First-principles data

At the a mean-field microkinetic model on rev-vdW-DF2 (worse than guessing on published processes) level, three-step thermal ALD of Rh on the Rh(111) surface with sequential RhH(PF<sub>3</sub>)<sub>4</sub>, HI and H<sub>2</sub> exposures (doses: 10 Pa for 2 s then 100 Pa for 10 s then 100 Pa for 10 s, with 5 s purges) (remark: this model missed its lab check; no growth of Rh, with solid Rh2P favoured; that may be false, as this functional puts deposition too far uphill; the precursor alone deposits more if its residues can form a compound; a gap in growth may be false, as a full layer can jam in the model) shows a net Rh deposition per ALD cycle at 300 °C of 0.011 atoms/nm².